DFT results

Q: What does r2SCAN meta-GGA give for Nb₂Be₂Ge (P4/mbm, no. 127)?
A: The cell volume per atom is 13.2 Å³/atom.

Q: What does r2SCAN meta-GGA give for La₅Ge₃ (P6₃/mcm, no. 193)?
A: The net transport spin polarization along the majority-spin direction is 6 %, the smallest principal plasma frequency is 1.64 eV, the highest Drude plasma frequency along any direction is 1.87 eV, the resistivity scaling figure of merit ρ0 × λ is 41.7 10⁻¹⁶ Ω m², the resistivity times electron mean free path along the axis where the product is smallest is 34.1 10⁻¹⁶ Ω m² and the resistivity–mean free path product along the least favorable axis is 47.0 10⁻¹⁶ Ω m².

Q: What does HSE06 hybrid DFT give for indium triiodide (R-3, no. 148)?
A: The calculated lowest direct bandgap is 2.62 eV.

Q: What does a constant relaxation time in r2SCAN with spin-orbit coupling give for Nd₃LuN₄ (P4/mmm, no. 123) (temperature: 600)?
A: The undoped Seebeck coefficient at 600 K is -75 μV K⁻¹.